Simulation summary

crystal & symmetry & case & theory & remark & result \\
\hline
trigonal MoSi$_{3}$C$_{4}$ & P3m1 & - & r2SCAN+rVV10 & - & density of states within about 0.2 eV of the Fermi level 0.162 states/eV per atom \\
cubic Hf$_{3}$SnO$_{8}$ & P-43m & - & SevenNet-l3i5 (machine-learned potential) & - & energy relative to the Amm2 order -10.34 meV/atom \\
cubic ZnPt & Pm-3m & - & DFT (PBEsol) & doubtful & mean Fermi velocity 5.509 10⁵ m/s \\
tetragonal RbKMg$_{2}$F$_{6}$ & P4/mmm & - & PBE0@PBE & - & computed band gap 10.36 eV \\
cubic Li$_{2}$PtSb & F-43m & - & DFT (PBE) & - & volume 16.3 Å³ per atom \\
monoclinic GeSi$_{2}$O$_{6}$ & C2 & +0.5% biaxial strain in the (001) plane & rigid-ion Morse (force field) & - & energy relative to the unstrained cell 0.153 meV/atom; mean in-plane stress, positive in tension 0.369 GPa \\
tetragonal Li$_{2}$VNbSe$_{6}$ & P4/m & - & PET-OMat-S (machine-learned potential) & - & formation energy -0.59 eV per atom \\
orthorhombic LaYAl$_{2}$O$_{6}$ & Imm2 & - & MACE-MPA-0 (machine-learned potential) & - & bulk modulus 187 GPa \\